When the (0001) surface of AgBiO3 in R-3 (ending in Ag over 3 O) is calculated with r²SCAN, the work function is 6.24 eV.

We ran DD-RSH-CAM on substitutional Pt on the Zr site (Pt_Zr) in zirconium(IV) oxide in Pca2_1 and found that its transition level above valence band (+2/+1) is 1.02 eV, its transition level below conduction band (+2/+1) is 5.42 eV, its transition level above valence band (+1/0) is 1.81 eV, its transition level below conduction band (+1/0) is 4.63 eV, its transition level above valence band (0/-1) is 3.31 eV and its transition level below conduction band (0/-1) is 3.13 eV.

When interstitial O (O_i) in LN-type zinc tin trioxide is calculated with r2SCAN with HSE06 band edges, the zero phonon line (electron capture at charge +1) is 1.80 eV, the relaxation energy (electron capture at charge +1) is 1.05 eV, the mean phonon energy (electron capture at charge +1) is 67 meV, the lower bound on the Huang Rhys factor (electron capture at charge +1) is 15.7, the classical barrier to nonradiative capture (electron capture at charge +1) is 0.13 eV and the emission peak if radiative (electron capture at charge +1) is 0.74 eV.

We ran DD-RSH-CAM on a B antisite on the Al site (B_Al) in Cu2AlBSe4 in I-4 and found that its transition level above valence band (0/-2) is 3.04 eV and its transition level below conduction band (0/-2) is 0.05 eV.

When the (10-12) surface of Ca6GaN5 in P6_3/mcm (Ca-terminated, with N, Ca and CaN beneath) is calculated with r²SCAN, the outer atoms move out from slab middle (Ca) is -0.07 Å.

When substitutional F on the O site (F_O) in silicon(IV) oxide in I-42d (in the growth that favours it most) is calculated with r2SCAN with HSE06 band edges (remark: further charges may be stable), the formation energy with Fermi level in mid gap is 1.10 eV.

We ran r2SCAN with HSE06 band edges on Al on Mg's site in MgZn3Se4 in P-43m (in the growth that favours it most) and found that its formation energy with Fermi level at valence band top (charge +1) is -1.83 eV and its formation energy with Fermi level at valence band top (charge 0) is 0.77 eV.

When the (110) surface of β-protactinium hydride (terminated by 2 H, with Pa beneath and, on the other side, H-terminated, with Pa beneath) is calculated with r²SCAN, the mean surface energy is 1.17 J/m² and the mean tensile surface stress averaged over directions is 0.9 N/m.

We ran r²SCAN on the (100) surface of HoVO4 in I41/amd (ending in O over HoVO2) and found that its outer atoms move out from slab middle (O) is -0.06 Å.

When interstitial As (As_i) in orthorhombic arsenic anhydride is calculated with r2SCAN with HSE06 band edges, the unpaired electrons (charge +3) is 0.00, the unpaired electrons (charge +2) is 1 and the unpaired electrons (charge +1) is 0.00.

When the (001) surface of BaLaAlO4 in P2_12_12_1 (La-terminated, with O beneath, from the bulk band edges) is calculated with HSE, the electron affinity is -0.95 eV.

We ran DD-RSH-CAM on substitutional N on the Te site (N_Te) in La2MgZnTe5 in Cmc2_1 (site 4a at 0 0.29 0.02) (remark: further charges may be stable) and found that its transition level above valence band (+1/-1) is 0.16 eV and its transition level below conduction band (+1/-1) is 1.24 eV.

We ran r2SCAN+rVV10 on the (001) surface of La6As3PS2 in C2/m (terminated by a half layer of As, with La and S beneath) and found that its outer atoms move out from slab middle (As) is -0.10 Å.

We ran r²SCAN on Sr2MgOsO6 in I4/m and found that its nearest neighbours (Os–O) is 1.91 Å, its nearest neighbours (Mg–O) is 2.04 Å and its nearest neighbours (Sr–O) is 2.63 Å.

We ran r²SCAN on the (140) surface of Li2Ca3N6 in Pmma (terminated by 0.5 Ca (out of CaN), with 0.5 N (out of 2 N), 0.5 N (out of 2 N), 0.5 N (out of CaN), a half layer of Li, a half layer of Ca, a half layer of Li, CaN0.5 (out of CaN), 1.5 N (out of 2 N), 1.5 N (out of 2 N), Ca0.5N (out of CaN) and Li beneath) and found that its work function is 2.32 eV.

When a neutral Cu-site vacancy (V_Cu) in AgCuAl2O4 in P-6m2 (Cu-rich) is calculated with r²SCAN, the unrelaxed formation energy is 1.33 eV.

When substitutional Ho on the Bi site (Ho_Bi) in BiMg2O2(PO4) in Pnma is calculated with r2SCAN with HSE06 band edges, the emission width at 300 K (electron capture at charge +1) is 0.64 eV.

We ran r²SCAN on the (01-12) surface of La2MnIr3 in R-3m (MnIr-terminated, with La beneath and, on the other side, La-terminated, with 2 Ir beneath) and found that its mean surface energy is 1.39 J/m² and its mean tensile surface stress averaged over directions is 1.9 N/m.

When the O–P complex (O_i–P_Si) in beta-trisilicon tetranitride in P6_3/m is calculated with HSE (remark: the host may rearrange around P_Si–O_i(-3); shallow levels aren't counted), the lowest stable charge is -3 e.

We ran HSE on the (011) surface of K(H2SO4)(HSO4) in P2_1/c (H-terminated, with 2 O and H beneath, from the bulk band edges) and found that its ionization energy is 8.31 eV.

When the (001) surface of C12H10Cl3N2Sb in P-1 (Cl-terminated, with 5 H beneath, from the bulk band edges) is calculated with HSE, the ionization energy is 6.37 eV.

When substitutional Sn on the In site (Sn_In) in ZrAuIn in F-43m is calculated with HSE, the transition level above valence band (+1/0) is 0.68 eV and the transition level below conduction band (+1/0) is 0.00 eV.

We ran r²SCAN on the H–N complex (H_i–N_O) in rhombohedral perovskite lanthanum aluminium oxide and found that its transition level above valence band (+5/+4) is -0.04 eV and its transition level above valence band (0/-2) is 4.29 eV.

When Sr2NiIr in R3m is calculated with r2SCAN+rVV10, the states at Fermi level with spin-orbit coupling is 1.06 per eV per atom.